Relaxed structures from a DFT study of the Se vacancy at the Zn core of the 30° Shockley partial in ZnSe (F-43m)

They can include metastable forms and reference structures, such as a clean host or a free molecule. Learned potentials proposed many of the starting structures, and made any amorphous part.

The defect in the dipole's cell (Se287Zn288, charge -2), relaxed in r2SCAN:
575
Lattice="21.4935 -19.6491 0.9503 20.2659 19.6491 -1.1305 0 0 16.0278" pbc="T T T"
Se 11.004 9.371 -0.518
Zn 27.244 10.267 -0.549
Se 27.24 12.7 -0.5
Se 15.692 6.112 -0.372
Se 22.67 6.141 -0.373
Zn 24.97 6.981 -0.443
Se 17.986 9.388 -0.376
Se 24.938 9.428 -0.45
Zn 13.326 10.187 -0.426
Zn 20.303 10.213 -0.386
Se 13.347 12.658 -0.418
Se 20.309 12.669 -0.358
Zn 15.674 13.474 -0.357
Zn 22.628 13.506 -0.398
Zn 18.006 6.928 -0.349
Se 22.658 15.955 -0.325
Zn 18.051 16.766 -0.274
Zn 20.675 0.413 -0.077
Zn 13.707 0.387 -0.028
Se 16.193 -3.685 0.149
Se 23.217 -3.626 0.111
Zn 18.484 -2.856 0.091
Zn 25.535 -2.761 0.169
Se 13.935 -6.963 0.323
Se 27.872 -6.939 0.276
Zn 11.556 -2.865 0.286
Zn 30.203 -6.134 0.411
Se 30.232 -3.631 0.412
Zn 30.202 0.528 0.429
Zn 9.298 -6.147 0.53
Se 9.279 -3.727 0.608
Zn 32.61 -2.794 0.595
Se 37.215 -3.716 0.665
Zn 4.719 -2.85 0.739
Se 4.79 -0.398 0.85
Se 32.611 -0.365 0.834
Se 39.64 -0.422 0.79
Zn 37.337 0.404 0.825
Zn 2.519 0.428 0.945
Zn 9.389 0.278 1.047
Se 37.545 2.856 1.037
Zn 5.106 3.673 1.191
Zn 32.953 3.72 1.152
Se 33.039 6.167 1.24
Se 30.679 2.913 1.314
Se 9.815 2.76 1.368
Zn 7.508 6.892 1.406
Zn 28.413 7.031 1.419
Se 28.404 9.464 1.446
Se 12.163 6.039 1.545
Se 26.141 6.129 1.536
Zn 26.086 13.513 1.52
Zn 12.175 3.531 1.595
Zn 26.212 3.66 1.572
Zn 14.478 6.883 1.619
Zn 21.498 6.944 1.631
Se 14.487 9.36 1.585
Se 21.465 9.398 1.614
Zn 16.807 10.188 1.625
Zn 23.776 10.233 1.561
Se 16.828 12.652 1.647
Se 23.77 12.679 1.597
Zn 19.15 13.483 1.65
Se 16.967 2.85 1.726
Se 23.921 2.856 1.694
Zn 19.269 3.668 1.734
Se 19.189 6.124 1.659
Se 19.194 15.94 1.722
Zn 21.521 16.782 1.692
Zn 24.249 0.425 1.822
Se 21.913 -0.397 1.91
Zn 17.178 0.398 1.92
Se 14.904 -0.425 1.976
Se 24.233 -16.765 2.101
Zn 19.595 -15.952 2.122
Se 19.673 -3.668 2.1
Zn 14.992 -2.871 2.139
Zn 21.98 -2.846 2.087
Se 19.683 -13.495 2.2
Se 26.648 -13.506 2.226
Zn 22.005 -12.668 2.186
Se 22.044 -10.206 2.212
Zn 17.406 -9.396 2.244
Zn 24.367 -9.384 2.235
Se 17.401 -6.947 2.227
Se 24.388 -6.917 2.206
Zn 19.707 -6.12 2.182
Se 26.74 -3.61 2.188
Zn 15.08 -12.672 2.276
Se 29.013 -10.269 2.331
Se 15.1 -10.226 2.317
Zn 12.758 -6.14 2.328
Zn 26.712 -6.086 2.265
Se 12.719 -3.717 2.282
Zn 31.338 -9.461 2.429
Se 31.361 -6.983 2.412
Zn 10.461 -9.395 2.464
Se 10.453 -6.966 2.517
Zn 33.688 -6.167 2.535
Zn 29.073 -2.783 2.451
Se 33.728 -3.704 2.6
Zn 8.135 -2.826 2.623
Se 29.357 -0.364 2.624
Se 5.826 -3.704 2.727
Zn 36.065 -2.887 2.677
Se 36.177 -0.429 2.821
Zn 33.868 0.407 2.818
Zn 40.812 0.415 2.806
Se 1.346 -0.407 2.938
Zn 6.005 0.365 2.862
Se 8.219 -0.464 2.974
Zn 36.401 3.685 3.05
Se 34.098 2.852 3.13
Se 6.252 2.839 3.195
Zn 29.583 3.756 3.329
Zn 31.887 6.987 3.255
Zn 8.656 3.499 3.384
Se 8.664 6.026 3.414
Se 29.575 6.193 3.39
Zn 10.984 6.864 3.53
Zn 24.977 6.952 3.542
Se 11.001 9.351 3.496
Se 24.939 9.404 3.549
Zn 27.241 10.255 3.464
Se 27.237 12.688 3.509
Se 13.439 2.794 3.637
Se 27.326 2.851 3.611
Se 15.686 6.103 3.631
Se 22.672 6.123 3.63
Se 17.981 9.384 3.63
Zn 13.322 10.177 3.583
Zn 20.297 10.211 3.618
Se 13.346 12.65 3.597
Se 20.304 12.668 3.648
Zn 22.622 13.506 3.608
Se 20.457 2.849 3.746
Zn 15.736 3.634 3.704
Zn 22.754 3.668 3.702
Zn 18 6.922 3.655
Zn 15.671 13.47 3.653
Se 22.654 15.955 3.685
Zn 18.048 16.764 3.736
Se 11.453 -0.513 3.863
Se 18.378 -0.413 3.932
Se 25.264 -0.433 3.933
Zn 20.681 0.4 3.896
Zn 13.667 0.318 3.983
Zn 27.513 0.41 4.01
Se 20.738 -16.778 4.118
Zn 23.074 -15.954 4.106
Se 16.177 -3.687 4.15
Se 23.144 -3.682 4.112
Zn 18.471 -2.862 4.09
Se 23.153 -13.492 4.186
Zn 18.531 -12.68 4.211
Zn 25.487 -12.687 4.223
Se 18.559 -10.226 4.242
Se 25.518 -10.22 4.243
Zn 20.873 -9.403 4.216
Se 20.87 -6.949 4.19
Zn 16.219 -6.131 4.229
Zn 23.184 -6.135 4.198
Zn 25.463 -2.881 4.15
Se 16.22 -13.512 4.266
Zn 13.933 -9.408 4.326
Zn 27.85 -9.426 4.317
Se 13.922 -6.971 4.325
Se 27.865 -6.954 4.281
Zn 11.572 -2.85 4.325
Se 11.622 -10.223 4.447
Zn 30.198 -6.175 4.417
Se 30.254 -3.717 4.413
Zn 9.291 -6.139 4.541
Se 9.277 -3.725 4.605
Zn 32.586 -2.902 4.627
Se 37.211 -3.717 4.68
Zn 30.551 0.439 4.719
Zn 4.715 -2.851 4.751
Se 39.645 -0.424 4.803
Zn 37.346 0.403 4.845
Se 4.785 -0.399 4.874
Se 32.783 -0.448 4.868
Zn 2.512 0.425 4.959
Se 37.538 2.855 5.047
Zn 32.979 3.706 5.145
Zn 5.091 3.675 5.183
Se 33.03 6.149 5.243
Se 30.7 2.848 5.302
Se 9.897 2.764 5.441
Zn 7.5 6.902 5.383
Zn 28.425 6.992 5.41
Se 28.408 9.43 5.446
Zn 26.091 13.518 5.524
Zn 12.21 3.598 5.594
Zn 26.181 3.7 5.6
Se 12.182 6.079 5.554
Se 26.129 6.148 5.551
Zn 14.499 6.9 5.625
Zn 21.497 6.939 5.631
Se 14.493 9.372 5.596
Se 21.465 9.395 5.615
Zn 16.813 10.193 5.632
Zn 23.775 10.232 5.554
Se 23.774 12.68 5.597
Se 16.961 2.844 5.727
Se 23.902 2.853 5.726
Zn 19.265 3.658 5.739
Se 19.187 6.117 5.661
Se 16.828 12.656 5.657
Zn 19.15 13.485 5.658
Se 19.189 15.941 5.734
Zn 21.515 16.784 5.701
Zn 10.28 0.275 5.77
Se 21.811 -0.422 5.946
Zn 17.186 0.394 5.928
Zn 24.1 0.411 5.928
Se 14.91 -0.433 5.991
Se 24.223 -16.767 6.109
Zn 19.592 -15.959 6.131
Se 19.643 -3.687 6.106
Zn 21.948 -2.871 6.099
Se 28.723 -0.409 6.13
Se 19.678 -13.504 6.207
Se 26.641 -13.506 6.228
Zn 22 -12.682 6.195
Se 22.031 -10.223 6.22
Zn 17.395 -9.407 6.249
Zn 24.353 -9.414 6.244
Se 17.385 -6.96 6.231
Se 24.352 -6.955 6.213
Zn 19.691 -6.136 6.189
Se 26.643 -3.693 6.183
Zn 15 -2.875 6.158
Zn 15.074 -12.683 6.279
Se 29.009 -10.266 6.33
Se 15.088 -10.238 6.321
Zn 12.757 -6.162 6.342
Zn 26.674 -6.151 6.27
Se 12.729 -3.737 6.3
Zn 28.958 -2.841 6.294
Zn 31.338 -9.471 6.444
Se 31.362 -6.996 6.431
Zn 10.459 -9.413 6.466
Se 10.451 -6.983 6.519
Zn 33.688 -6.186 6.557
Se 33.733 -3.72 6.643
Zn 8.167 -2.86 6.641
Se 5.841 -3.694 6.733
Zn 36.067 -2.896 6.698
Zn 40.8 0.414 6.827
Se 8.212 -0.438 6.901
Se 36.188 -0.433 6.855
Zn 5.974 0.44 6.869
Zn 33.911 0.449 6.89
Se 1.333 -0.406 6.951
Zn 36.412 3.691 7.065
Se 6.265 2.883 7.191
Se 34.094 2.879 7.158
Zn 29.574 3.71 7.33
Zn 31.889 6.979 7.264
Zn 8.667 3.617 7.371
Se 8.658 6.097 7.409
Se 29.586 6.157 7.388
Zn 10.998 6.874 7.547
Zn 24.959 6.979 7.549
Se 11.008 9.359 7.512
Zn 27.245 10.251 7.458
Se 27.239 12.686 7.51
Se 13.452 2.822 7.644
Se 27.314 2.877 7.631
Se 15.691 6.105 7.64
Se 22.663 6.132 7.638
Se 17.985 9.382 7.635
Se 24.934 9.424 7.551
Zn 13.328 10.182 7.599
Zn 20.301 10.209 7.622
Se 13.349 12.654 7.621
Zn 22.624 13.506 7.609
Zn 15.759 3.641 7.717
Zn 22.737 3.678 7.725
Zn 18.006 6.921 7.662
Se 20.307 12.666 7.652
Zn 15.674 13.47 7.667
Se 22.656 15.955 7.686
Se 20.444 2.85 7.76
Zn 18.047 16.765 7.751
Se 11.461 -0.468 7.94
Zn 20.652 0.403 7.948
Se 18.361 -0.421 7.955
Se 25.248 -0.42 7.973
Zn 13.712 0.38 7.984
Se 20.733 -16.779 8.131
Zn 23.072 -15.955 8.119
Se 23.121 -3.685 8.124
Zn 18.47 -2.869 8.107
Zn 25.433 -2.869 8.146
Zn 27.508 0.46 8.06
Se 23.154 -13.494 8.196
Zn 18.531 -12.68 8.218
Zn 25.491 -12.694 8.234
Se 18.554 -10.227 8.249
Zn 20.868 -9.406 8.222
Se 20.86 -6.953 8.198
Zn 16.218 -6.141 8.239
Zn 23.173 -6.138 8.204
Se 16.179 -3.698 8.164
Se 16.218 -13.508 8.275
Se 25.52 -10.226 8.253
Zn 13.931 -9.418 8.336
Zn 27.855 -9.437 8.328
Se 13.922 -6.982 8.337
Se 27.861 -6.96 8.288
Se 30.189 -3.636 8.342
Zn 11.556 -2.871 8.299
Zn 30.177 -6.12 8.391
Se 11.62 -10.232 8.454
Zn 9.296 -6.155 8.541
Se 9.279 -3.735 8.62
Zn 32.537 -2.903 8.634
Se 37.21 -3.716 8.702
Zn 4.717 -2.848 8.751
Se 39.628 -0.422 8.827
Se 4.788 -0.397 8.863
Se 32.739 -0.43 8.893
Zn 37.323 0.403 8.892
Zn 2.516 0.428 8.959
Zn 9.394 0.276 9.059
Se 37.532 2.855 9.066
Zn 5.106 3.673 9.205
Zn 33.026 3.752 9.201
Se 33.046 6.185 9.263
Zn 30.696 0.641 9.424
Se 9.817 2.758 9.382
Se 30.705 3.017 9.398
Zn 7.508 6.894 9.421
Zn 28.426 6.998 9.402
Se 28.412 9.438 9.442
Se 26.121 6.19 9.548
Zn 26.087 13.515 9.525
Zn 12.178 3.528 9.61
Zn 26.168 3.752 9.619
Se 12.165 6.036 9.565
Zn 14.482 6.878 9.634
Zn 21.495 6.944 9.644
Se 14.492 9.355 9.604
Se 21.464 9.399 9.623
Zn 16.812 10.182 9.64
Zn 23.771 10.241 9.561
Se 23.77 12.685 9.602
Se 16.965 2.845 9.743
Se 23.901 2.863 9.733
Se 19.188 6.12 9.671
Se 16.834 12.647 9.664
Zn 19.155 13.479 9.664
Se 19.2 15.937 9.738
Zn 21.525 16.781 9.706
Zn 19.267 3.663 9.757
Zn 17.178 0.394 9.945
Se 14.903 -0.429 9.994
Se 21.836 -0.407 9.975
Zn 24.143 0.42 9.999
Se 24.232 -16.765 10.115
Zn 19.589 -15.958 10.143
Se 19.651 -3.679 10.122
Zn 21.955 -2.855 10.121
Se 28.68 -0.354 10.126
Se 19.676 -13.502 10.216
Se 26.647 -13.506 10.242
Zn 21.999 -12.679 10.202
Se 22.031 -10.219 10.226
Zn 24.353 -9.408 10.248
Se 17.391 -6.952 10.243
Se 24.354 -6.946 10.217
Zn 19.696 -6.129 10.2
Se 26.636 -3.676 10.175
Zn 14.992 -2.875 10.158
Zn 15.092 -12.665 10.293
Se 29.012 -10.267 10.348
Se 15.097 -10.224 10.332
Zn 17.403 -9.398 10.259
Zn 12.757 -6.144 10.342
Zn 26.674 -6.139 10.269
Se 12.718 -3.72 10.297
Zn 28.93 -2.806 10.257
Zn 31.333 -9.446 10.445
Se 31.35 -6.96 10.409
Zn 10.462 -9.403 10.472
Se 10.453 -6.973 10.528
Zn 33.68 -6.155 10.568
Zn 8.137 -2.827 10.633
Se 5.827 -3.703 10.736
Se 33.695 -3.684 10.659
Zn 36.045 -2.888 10.706
Zn 40.818 0.416 10.829
Se 36.116 -0.426 10.889
Zn 6.008 0.367 10.873
Se 8.221 -0.465 10.985
Se 1.35 -0.408 10.955
Zn 33.805 0.418 11.02
Zn 36.406 3.688 11.087
Se 6.255 2.842 11.208
Se 34.089 2.862 11.199
Zn 31.898 7.008 11.287
Zn 8.659 3.502 11.398
Se 8.666 6.031 11.429
Se 29.581 6.239 11.409
Zn 29.514 3.814 11.454
Zn 10.984 6.874 11.543
Se 11 9.365 11.509
Zn 27.247 10.264 11.455
Se 27.24 12.697 11.512
Se 27.295 2.908 11.596
Se 15.691 6.101 11.646
Se 22.666 6.138 11.647
Zn 24.955 7.003 11.555
Se 17.988 9.382 11.644
Se 24.934 9.444 11.557
Zn 13.324 10.18 11.597
Zn 20.304 10.211 11.632
Se 13.348 12.653 11.614
Zn 22.629 13.505 11.621
Se 13.441 2.795 11.653
Zn 15.738 3.634 11.72
Zn 22.751 3.682 11.738
Zn 18.005 6.921 11.67
Se 20.311 12.667 11.661
Zn 15.676 13.468 11.667
Se 22.66 15.954 11.697
Zn 18.052 16.763 11.749
Se 20.453 2.858 11.774
Se 11.453 -0.51 11.877
Se 18.37 -0.41 11.969
Se 25.418 -0.351 11.982
Zn 13.667 0.32 11.999
Zn 20.667 0.411 11.967
Se 20.742 -16.777 12.135
Zn 23.078 -15.95 12.122
Se 23.163 -3.658 12.135
Zn 18.476 -2.859 12.12
Zn 25.46 -2.782 12.127
Se 23.155 -13.489 12.202
Zn 18.532 -12.676 12.228
Zn 25.49 -12.683 12.238
Zn 20.876 -9.395 12.23
Se 20.876 -6.939 12.206
Zn 16.224 -6.126 12.249
Zn 23.189 -6.115 12.209
Se 16.181 -3.683 12.171
Se 16.219 -13.508 12.287
Se 18.562 -10.222 12.257
Se 25.521 -10.214 12.258
Zn 13.94 -9.398 12.345
Zn 27.854 -9.418 12.332
Se 13.927 -6.963 12.342
Se 27.863 -6.939 12.291
Se 30.192 -3.599 12.319
Zn 11.574 -2.846 12.338
Zn 30.189 -6.113 12.381
Zn 27.81 0.526 12.4
Se 11.629 -10.206 12.463
Zn 9.294 -6.133 12.551
Se 9.279 -3.721 12.617
Se 37.216 -3.72 12.691
Zn 32.541 -2.773 12.66
Zn 4.72 -2.85 12.762
Se 39.643 -0.424 12.819
Se 4.792 -0.398 12.886
Se 32.381 -0.334 12.943
Zn 37.347 0.404 12.875
Zn 2.521 0.428 12.971
Se 37.549 2.857 13.07
Zn 5.096 3.68 13.197
Zn 32.968 3.724 13.225
Se 33.033 6.171 13.272
Se 30.661 2.958 13.411
Zn 7.504 6.913 13.397
Zn 28.414 7.056 13.415
Se 9.898 2.767 13.454
Se 28.408 9.485 13.453
Zn 26.096 13.52 13.534
Zn 12.209 3.602 13.607
Zn 26.188 3.794 13.575
Se 12.184 6.084 13.565
Se 26.12 6.225 13.553
Zn 14.502 6.901 13.637
Se 14.498 9.372 13.607
Se 21.469 9.405 13.634
Zn 16.818 10.192 13.645
Zn 23.78 10.241 13.58
Se 23.778 12.687 13.616
Se 16.961 2.852 13.747
Se 23.93 2.864 13.735
Se 19.189 6.127 13.68
Zn 21.499 6.951 13.651
Se 16.835 12.654 13.668
Zn 19.156 13.483 13.671
Se 19.198 15.939 13.742
Zn 21.522 16.782 13.713
Zn 10.281 0.278 13.785
Zn 19.264 3.669 13.761
Zn 30.065 0.579 13.887
Se 14.907 -0.427 14.011
Se 21.89 -0.39 13.978
Zn 17.179 0.403 13.954
Zn 24.218 0.403 13.967
Se 24.229 -16.764 14.122
Zn 19.6 -15.951 14.147
Se 19.677 -3.666 14.128
Zn 21.985 -2.837 14.13
Se 19.683 -13.495 14.223
Se 26.646 -13.499 14.243
Zn 22.005 -12.671 14.21
Se 22.039 -10.209 14.235
Se 17.404 -6.945 14.247
Se 24.362 -6.932 14.227
Zn 19.71 -6.117 14.208
Se 26.661 -3.65 14.188
Zn 15.003 -2.868 14.175
Zn 15.078 -12.669 14.301
Se 29.012 -10.251 14.345
Se 15.1 -10.223 14.337
Zn 17.407 -9.394 14.265
Zn 24.361 -9.398 14.258
Zn 26.678 -6.14 14.283
Se 12.733 -3.726 14.316
Zn 31.335 -9.434 14.446
Se 31.343 -6.943 14.418
Zn 12.764 -6.149 14.358
Zn 29.024 -3.339 14.383
Zn 10.467 -9.388 14.481
Se 10.456 -6.961 14.533
Zn 33.679 -6.154 14.556
Se 33.72 -3.686 14.62
Se 5.844 -3.692 14.746
Zn 8.168 -2.857 14.654
Zn 36.065 -2.881 14.695
Se 36.135 -0.423 14.84
Zn 40.816 0.418 14.831
Se 8.213 -0.434 14.915
Zn 5.975 0.442 14.883
Zn 33.81 0.392 14.881
Se 1.345 -0.407 14.96
Zn 27.916 0.58 15.01
Zn 36.4 3.693 15.079
Se 34.103 2.848 15.178
Se 6.266 2.885 15.205
Zn 31.906 7.027 15.291
Zn 8.667 3.62 15.384
Zn 29.595 3.9 15.417
Se 8.659 6.101 15.421
Se 29.578 6.306 15.414
Se 27.353 2.949 15.542
Zn 10.997 6.883 15.554
Se 13.45 2.828 15.658
Zn 15.756 3.648 15.733
Zn 22.755 3.688 15.711
Se 20.457 2.861 15.773
Se 25.632 -0.326 15.905
Se 11.459 -0.462 15.956
Se 18.381 -0.408 15.966
Se 20.745 -16.775 16.141
Zn 23.08 -15.948 16.131
Se 23.16 -13.486 16.209
Zn 18.534 -12.669 16.233
Zn 25.496 -12.684 16.248
Zn 20.883 -9.382 16.239
Se 20.895 -6.922 16.213
Zn 23.211 -6.089 16.228
Se 16.223 -13.503 16.289
Se 18.57 -10.213 16.264
Se 25.526 -10.213 16.266
Zn 27.859 -9.423 16.345
Zn 16.232 -6.127 16.253
Zn 13.948 -9.396 16.352
Se 11.634 -10.19 16.47
